Simulation summary

Ag1 P3 Sn2 (Cc) | PET-OMat-S (machine-learned potential) | bulk modulus B_0 56 GPa
Se6 Ta1 Ti1 Zr1 (P3m1), +1.5% biaxial strain in the (0001) plane, other dimensions held | rVV10 (remark: without LO-TO splitting) | ω_max(Γ) 266 cm⁻¹
Ge1 Pt1 S2 Se1 (C2/m) | r²SCAN+rVV10 | conduction-band effective mass 0.40 m₀
PdAg2 (P-3m1), on the lattice of PdZn2 | DFT (LDA) | lowest zone-centre optic mode frequency (negative when imaginary) 129.5 cm⁻¹